Simulation summary

Calculations on magnesium manganese oxide (MgMn2O3) (Immm) (on the lattice of MgCu2O3) with MACE-MPA-0 (machine-learned potential) yield a highest zone-centre vibration of the computed cell of 574.8 cm⁻¹. With r²SCAN, we obtain for Zn3PdAg intermetallic (C2/c) a volume of 15 Å³/atom. With r²SCAN, we obtain for Ti2Al (P63/mmc) a phonon-limited resistivity at 300 K of 56 μΩ cm. With GGA-PBEsol, we obtain for ordered Sr0.75Ca0.25O (P-43m) a mean electron mass of 0.40 m_e.